rev-vdW-DF2 gives an ordered monolayer of the sulfonic acid C4H10O3S (R-SO3H → RSO3* + H*, R = butyl, H* on a surface anion) on bare anatase TiO2(101) (3.45 molecules per nm², 2 per cell) (remark: this kind of calculation missed its lab check; such changes were mostly too negative) a work function change upon coating (vacuum level shift, no band bending) of -1.00 eV.
BEEF-vdW on rev-vdW-DF2 geometries gives an ordered monolayer of the carboxylic acid C5H10O2 (R-COOH → RCOO* + ½ H2, R = butyl) on bare Au(111) surface (5.49 molecules/nm², 2 per cell) (remark: this kind of calculation missed its lab check; such changes were mostly too negative; without the herringbone reconstruction) an overlayer-induced change in work function ΔW of -0.76 eV.
r2SCAN+rVV10 on rev-vdW-DF2 geometries gives an ordered monolayer of the alkyne C8H6 (Si-H* + R-C≡CH → Si-CH=CHR*, R = phenyl) on H/Si(100)-(2×1) (1 H on each dimer atom) (3.38 molecules/nm², 2 per cell) (remark: this kind of calculation missed its lab check; such changes were mostly too negative) a work function change upon coating (vacuum level shift, no band bending) of -0.90 eV.
BEEF-vdW on rev-vdW-DF2 geometries predicts that an ordered monolayer of the silanetriol C2H8O3Si (O-H* + R-Si(OH)3 → O-Si(OH)2R* + H2O, R = ethyl) on surface-hydroxylated alpha-Al2O3(0001) with bridged OH groups at an areal density of 15.3 nm⁻² (3.41 molecules/nm², 2 per cell) (remark: this kind of calculation missed its lab check; such changes were mostly too negative; the silanes aren't cross-linked) has a work function change upon coating (vacuum level shift, no band bending) of 1.45 eV.
optB88-vdW on rev-vdW-DF2 geometries predicts that an ordered monolayer of the thiol C12H26S (R-SH → RS* + H*, R = dodecyl, H* on a surface anion) on unmodified Cu2O (111) surface (3.23 molecules/nm², 1 per cell) (remark: this kind of calculation missed its lab check; such changes were mostly too negative; a non-stoichiometric surface may be more stable; includes a rearrangement of the surface) has a work function change upon coating (vacuum level shift, no band bending) of -1.36 eV.
rev-vdW-DF2 predicts that an ordered monolayer of the carboxylic acid C13H26O2 (R-COOH → RCOO* + ½ H2, R = dodecyl) on bare Mo(110) surface (4.77 molecules/nm², 1 per cell) (remark: this kind of calculation missed its lab check; such changes were mostly too negative; a carboxylate has bent over, and binds through its carbon too) has an overlayer-induced change in work function ΔW of -0.91 eV.
rev-vdW-DF2 predicts that an ordered monolayer of the silanetriol C6H7F9O3Si (O-H* + R-Si(OH)3 → O-Si(OH)2R* + H2O, R = 1H,1H,2H,2H-perfluorohexyl) on α-cristobalite SiO2(101) with 4.9 single silanols per nm² (2.45 molecules per nm², 1 per cell) (remark: this kind of calculation missed its lab check; such changes were mostly too negative; the silanes aren't cross-linked) has a work function change upon coating (vacuum level shift, no band bending) of 0.72 eV.
r2SCAN+rVV10 on rev-vdW-DF2 geometries predicts that an ordered monolayer of the alcohol C4H10O (R-OH → RO* + ½ H2, R = butyl) on bare Ru(0001) surface (4.54 molecules/nm², 2 per cell) (remark: this kind of calculation missed its lab check; such changes were mostly too negative) has an overlayer-induced change in work function ΔW of -1.74 eV.
rev-vdW-DF2 gives an ordered monolayer of the phosphonic acid C6H7O3P (R-PO(OH)2 → RPO3H* + ½ H2, R = phenyl) on bare W(110) (4.04 molecules per nm², 2 per cell) (remark: this kind of calculation missed its lab check; such changes were mostly too negative) an overlayer-induced change in work function ΔW of -3.02 eV.
rev-vdW-DF2 gives an ordered monolayer of the thiol C4H10S (R-SH → RS* + ½ H2, R = butyl) on bare Cu(100) surface (3.94 molecules/nm², 1 per cell) (remark: this kind of calculation missed its lab check; without the metal adatoms that real thiolates bind; such changes were mostly too negative) an overlayer-induced change in work function ΔW of -1.62 eV.
optB88-vdW on rev-vdW-DF2 geometries predicts that an ordered monolayer of the carboxylic acid C9H18O2 (R-COOH → RCOO* + H*, R = octyl, H* on a surface anion) on bare monoclinic ZrO2(-111) (4.51 molecules per nm², 2 per cell) (remark: this kind of calculation missed its lab check; such changes were mostly too negative) has a work function change upon coating (vacuum level shift, no band bending) of -1.34 eV.
r2SCAN+rVV10 on rev-vdW-DF2 geometries gives an ordered monolayer of the carboxylic acid C13H26O2 (R-COOH → RCOO* + ½ H2, R = dodecyl) on bare Ag(111) (4.63 molecules per nm², 1 per cell) (remark: this kind of calculation missed its lab check; such changes were mostly too negative) an overlayer-induced change in work function ΔW of -0.54 eV.